We ran DFT-r2SCAN on Sc4Te7Se (Cm) and found that its V/N is 26.6 Å3/atom.
We ran OFR2 on ScAlN2 (P3m1) (-0.75% uniaxial strain along [11-20]) and found that its strain energy is 0.397 meV per atom and its applied uniaxial stress (σ > 0 for tension) is -1.356 GPa.
When CdHgSeTe (Pm) (+1.6% [001] uniaxial strain) is calculated with DFT-PBEsol (remark: without LO-TO splitting), the ω_max(Γ) is 169 cm⁻¹.
When Al4PAs2Sb (I-4) is calculated with DFT-HSE06, the calculated VBM–CBM gap is 1.70 eV.
We ran DFT (LDA) on VIr2Rh (P4/mmm) (+1% biaxial strain in the (110) plane) and found that its calculated VBM–CBM gap is 0.00 eV.
When SrAsH (R3m) is calculated with WC, the calculated VBM–CBM gap is 0.47 eV.
We ran r2SCAN+D3(BJ) on ZrTiMo2S8 (Cm) and found that its theoretical density is 4.279 g/cm³, its average nearest-neighbor distance is 2.417 Å, its lattice parameter a is 11.59 Å, its unit cell dimension b is 6.568 Å, its c-axis lattice parameter is 7.156 Å and its β (conventional cell) is 123.2 deg.
We ran DFT-PBEsol on Sr2MgAlIn2 (Cm) (remark: without LO-TO splitting) and found that its ω_max(Γ) is 238 cm⁻¹.
When TiV2Sb (Ama2) is calculated with DFT-PBEsol, the mean density of states in a window of roughly ±0.2 eV centred on EF is 1.355 states/eV per atom.
We ran vdW-DF2 on MgGeN2 (R-3m) and found that its average electron effective mass is 0.19 m_0.
When ScBiS3 (R3c) is calculated with DFT-r2SCAN, the V/N is 24.0 Å3/atom.
We ran DFT-PBEsol on In3AlN3As (P3m1) and found that its mean density of states in a window of roughly ±0.2 eV centred on EF is 0.078 states/eV per atom.